W7MoSe16 (P-6m2); r2SCAN+rVV10 and r2SCAN; average ħω_LO 33 meV
TaAlMg<sub>2</sub>N<sub>4</sub> (Pmn2<sub>1</sub>), hole transport; HSE06 with spin–orbit coupling; absolute Seebeck coefficient S(T = 300 K) at doping level N = 1e+18 cm⁻³ 620 μV K⁻¹; absolute Seebeck coefficient S(T = 300 K) at doping level N = 1e+19 cm⁻³ 424 μV K⁻¹; absolute Seebeck coefficient S(T = 300 K) at doping level N = 1e+20 cm⁻³ 241 μV K⁻¹; absolute Seebeck coefficient S(T = 300 K) at doping level N = 1e+21 cm⁻³ 114 μV K⁻¹
Bi<sub>2</sub>TeI (R-3m); HSE06 with spin–orbit coupling; intrinsic carrier density at 300 K 5.7e+19 cm⁻³; intrinsic carrier density at 600 K 1.1e+20 cm⁻³; intrinsic carrier density at 900 K 1.6e+20 cm⁻³
Pb<sub>2</sub>OF<sub>2</sub> (P4<sub>2</sub>/nmc); r²SCAN; strongest infrared line wavenumber 253 cm-1; integrated molar absorption coefficient of the strongest IR band 607 km/mol; total intensity of the IR-active modes 2351 km/mol; maximum polar LO phonon wavenumber 494 cm-1
bismuth tungsten oxide (Pca2<sub>1</sub>); r²SCAN; highest phonon frequency ω<sub>max</sub> 985 cm-1; centroid of the phonon DOS 325 cm-1; Θ<sub>D</sub> from the first moment of the phonon DOS 623 K; maximum phonon gap width Δω<sub>max</sub> 9 cm-1; zero-point energy (ZPE) 60.4 meV/atom; specific heat c<sub>v</sub> at 298 K 0.254 J/g·K
SnInTe (R-3m); r2SCAN+rVV10 (remark: Its ground state's k-mesh showed a far wider gap than its calculated bands have, so these runs had an insulator's smearing and k-points, and their numbers may be far off); mean In on-site force constant 101 N/m; mean Sn on-site force constant 153 N/m; mean Te on-site force constant 83 N/m
LiNdTi2O6 (Pmc21), at 300 K; r²SCAN; phonon thermal conductivity (κ<sub>ph</sub>) 4.3 W/m-K; lattice thermal conductivity κ<sub>pure</sub> of isotopically pure material 4.4 W/m-K; κ<sub>lat</sub> (grain size 100 nm) 3.0 W/m-K; phononic thermal diffusivity 1.5 mm²/s; volumetric specific heat at constant volume 2.82 MJ/(m³ K); anharmonic phonon line width in % of frequency (heat-capacity-weighted average) 2.7
calcium hexafluoroplatinate(IV) (R-3); r²SCAN; total (electronic + ionic) dielectric constant 4.7
InCu<sub>2</sub>BSe<sub>4</sub> (I-4), conduction electrons; HSE06 with spin–orbit coupling; absolute Seebeck coefficient S(T = 300 K) at doping level N = 1e+18 cm⁻³ -248 μV K⁻¹; absolute Seebeck coefficient S(T = 300 K) at doping level N = 1e+19 cm⁻³ -91 μV K⁻¹; absolute Seebeck coefficient S(T = 300 K) at doping level N = 1e+20 cm⁻³ -27 μV K⁻¹
cerussite (lead(II) carbonate); r²SCAN; maximum polar LO phonon wavenumber 1508 cm-1
Ag3TaTe4 (P-43m), holes; r2SCAN with spin–orbit coupling; maximum S²σ/τ at 300 K for abs(S) ≥ 100 μV/K 6.7 ×10¹⁰ W/(m K² s)
Ga<sub>7</sub>Te<sub>10</sub> (R32); r2SCAN+rVV10 and r2SCAN (remark: signs depend on the cell's orientation); piezoelectric modulus d<sub>11</sub> -0.6 pC/N; piezoelectric modulus d<sub>14</sub> 2.3 pC/N